With r²SCAN+U, we obtain for monoclinic Ba₃Hf₂VO₉ in C2/m, monoclinic a mean Bader charge (Ba) of 1.57 e, a mean Bader charge (Hf) of 2.66 e, a mean Bader charge (V) of 2.23 e and a mean Bader charge (O) of -1.36 e.